DFT results

TASK predicts that a nanosheet of Mo2SSe3 in #26 (N = 2 layers) (remark: doubtful) has an electron affinity χ of 4.26 eV.
HSE06+D3 predicts that a nanosheet of Mo2SSe2Te in #12 (thickness 1 layer) (remark: doubtful) has an electron affinity χ of 3.28 eV.
GGA-PBEsol predicts that a (100)-oriented surface of Ag2GeS3 in #44 (3.8 Å thick) has an electron affinity χ of 3.91 eV.
r2SCAN+D3(BJ)-ATM gives the (100) surface of MgZnO2 in P-4m2 (4.9 Å film) an electron affinity χ of 3.24 eV.
SG4 predicts that a (110)-oriented slab of CdSiSb2 (thickness ≈ 9 Å, indices referred to the ordered cell, Bi substituted for the outermost Sb) has an electron affinity χ of 4.10 eV.
PBEsol+D3(BJ) predicts that a (100)-oriented surface of Ga2Al3P5 in #5 (17.3 Å thick) has an electron affinity χ of 4.44 eV.
optB88-vdW predicts that a nanosheet of NiS2 in #14 (thickness 1 layer) has an electron affinity χ of 4.59 eV.
r2SCAN+D4 gives the (11-20) surface of BaCu2Se2 in P-3m1 (10.4 Å film) an electron affinity χ of 2.29 eV.